We ran DFT-PBE on KPb₂ [Fd-3m] (remark: doubtful) and found that its density of states N(E) averaged over approximately E_F ± 0.4 eV is 0.673 states/eV per atom.

When a neutral Te vacancy in HfMoS3Te [P3m1] (24-atom cell) is calculated with DFT-PBE (remark: doubtful), the density of states N(E) averaged over approximately E_F ± 0.4 eV is 0.395 states/eV per atom.

When ordered InP₀.₅Sb₀.₅ [R3m] is calculated with DFT-r2SCAN, the density of states N(E) averaged over approximately E_F ± 0.4 eV is 0.047 states/eV per atom.

We ran PBE+D3(BJ) on P_Se (site 2 of 4) in TaMoSe₄ [P-3m1] (1 in 24) and found that its density of states N(E) averaged over approximately E_F ± 0.4 eV is 0.366 states/eV per atom.